DFT results

1T-SnSe2 [#164] by HSE -> computed band-gap energy 1.28 eV; vs experimental value: band gap = 1.02 eV